cubic Na3ScI6 (Fm-3m, No. 225) by DFT-PBE -> computed direct band gap 2.174 eV
CsCrF4 (P-62m) by PBE+U -> total magnetic moment per atom 0.17 Bohr magnetons per atom